DFT results

crystal; symmetry; case; experiment; functional; remark; result
Na2VCS; P-6m2; -; -; PET-OMat-S (machine-learned potential); without LO-TO splitting; highest phonon wavenumber at q = 0 (without LO–TO splitting) 613 cm^-1
barium zirconium hafnium oxide Ba3ZrHf2O9; P4/mmm; -1.5% uniaxial deformation along [001]; -; HSE06@PBE; -; calculated E_gap 5.21 eV
MgP2ZrS6; -; sheet, on the lattice of MgP2TiS6; -; LDA; doubtful: the cells may be in different spin or electronic states, so their differences needn't come from the stated change; work function Φ 4.41 eV
WZ AlAs; -; (10-10) in-plane biaxial strain of -1%; -; GGA-PBEsol; -; lowest ω_opt(Γ) (< 0 if imaginary) 63.82 cm^-1
cadmium manganese chloride CdMnCl4; -; two-dimensional crystal, uniaxial strain of +2% in the sheet plane, transverse to the shortest primitive vector, no Poisson relaxation; -; GGA-PBE; -; "largest local magnetic moment (spin contribution) 4.463 μ_B; strain energy 1.525 meV per atom; uniaxial membrane stress (negative in compression) 0.588 N/m"
Ta6PtPd; P4/mmm; -; -; GGA-PBE; -; formation energy per atom -0.19 eV atom⁻¹
Gd-Co-Sn compound GdCoSn4; Pmma; -; -; PBE+U; -; formation energy per atom -0.15 eV atom⁻¹
HfWO5; C2; +1.2% biaxial strain in the (100) plane; -; HSE06@PBE; -; calculated E_gap 4.19 eV
TaMoCo6; P4/mmm; -; -; GGA-PBEsol; -; "N(E) within ~0.2 eV of EF 1.032 states/eV per atom; largest local magnetic moment (spin contribution) 0.012 μ_B"
ZrO2; Pca21; -; ZrO2 (phase not stated): static permittivity 25 (gate dielectric); GGA-PBEsol; -; static dielectric constant κ 25.9
Nb-Mo-Pt compound NbMoPt6; P-6m2; +1% uniaxial deformation along [0001]; -; GGA-PBEsol; -; average volume per atom 15.3 Å^3/atom
Ag2CuSn; P21/m; +3% biaxial strain in the (001) plane; -; GGA-PBEsol; doubtful; strain energy 6.684 meV per atom